Computed values

1. monoclinic hafnia (space group P21/c), pair made of a zirconium substitutional on hafnium and a nitrogen substitutional on oxygen, charge +2, spin 1/2, on the O site with 3 Hf at a mean 2.08 Å, about C1 symmetry, nucleus: Hf with 7 O at 2.03 to 2.26 Å, 3.1 Å from the atom with the most spin: DD-PBE0 on HSE06 geometries (remark: the isotropic part lacks core polarization) isotropic hyperfine coupling constant of ¹⁷⁷Hf 25.5 MHz, ¹⁷⁷Hf anisotropic hyperfine parameter b (A∥ = a + 2b) 2.69 MHz